TiN(100) (clean surface), surface Ti atom (bonded to 5 N, and to C of the adsorbate; 0.1 Å below the adsorbate-free surface's top heavy atom) beside intact adsorbed GaMe3, coverage = 0.86/nm2 by RPBE ΔSCF on r2SCAN+rVV10 geometries (remark: its lab check passed, but had no case like this) → ΔEB(Ti 2p3/2) relative to the substrate line 0.06 eV
clean C54-TiSi₂(001) slab, surface Ti atom (bonded to 8 Si, and to I and Hf of the adsorbate; level with the adsorbate-free surface's top heavy atom; one of 2 alike) beside intact adsorbed HfI4, coverage = 0.64/nm2 by PBEsol ΔSCF on r2SCAN+rVV10 geometries (remark: its lab check passed, but had no case like this; the thin slab distorts; the surface is metastable, as it has a lower form) → ΔEB(Ti 2p3/2) relative to the substrate line 0.50 eV